With r2SCAN, we obtain for monoclinic Ag2In2SnS6 (space group C2/m) a formation energy from the elements of -0.5 eV atom⁻¹.

With r2SCAN, we obtain for Cu2ZrSeS2 (space group C2/m) an elastic constant C11 of 110 GPa, an elastic constant C12 of 40.1 GPa, an elastic constant C13 of 38.6 GPa, an elastic constant C22 of 122 GPa, an elastic constant C23 of 36.1 GPa and an elastic constant C33 of 61.5 GPa.

With r2SCAN, we obtain for monoclinic La2LuRhO6 (space group P21/c) an average Bader charge of La of 2.13 e, an average Bader charge of Lu of 2.13 e, an average Bader charge of Rh of 1.35 e and an average Bader charge of O of -1.29 e.

With r2SCAN, we obtain for tetragonal Fe2NiIr6 (space group P42/mnm) a formation energy from the elements of -0.1 eV atom⁻¹.

With r2SCAN, we obtain for Hf2MnRu (space group P4/mmm) a logarithmic volume derivative of the magnetic moment of 2.26 and a hydrostatic bulk modulus of 119 GPa.

With r2SCAN+rVV10, we obtain for hexagonal Au2InBi2 (space group P63/mmc) an absorptive part of the interband relative permittivity at 3 eV of 12 and an absorptive part of the interband relative permittivity at 5 eV of 4.7.

Calculations on CsGdSe2 (space group R-3m) with r2SCAN+rVV10 yield a centre of gravity of the occupied Se 4p states with respect to the top of the valence band of -1.39 eV.

With r2SCAN, we obtain for BaCuTeO6 (space group P312) an electron DOS effective mass of 7.4 m_0, a conduction-band effective DOS at 300 K of 5e+20 per cm³, a gap to the next-higher conduction band in the same spin channel of 0.35 eV, a mh* of 7.1 m_0, a density of states effective mass of holes of 5.3 m_0 and a NV (300 K) of 3.1e+20 per cm³.